Calculated properties

We ran PET-OMat-S (machine-learned potential) on Be2Zn3CdSe2Te4 (#5) (uniaxial [100] strain of +1%) and found that its strain energy is 0.360 meV/atom and its uniaxial stress σ (positive in tension) is 0.451 GPa.

When Na2AgTlCl6 (#146) is calculated with DFT-PBEsol, the elastic constant C44 is 8.59 GPa, the Poisson's ratio (Voigt–Reuss–Hill average) is 0.378, the speed of sound (longitudinal, polycrystalline) is 3.271 km s⁻¹, the transverse sound velocity vt of the polycrystalline aggregate is 1.447 km s⁻¹ and the Debye temperature from elastic constants is 166.9 K.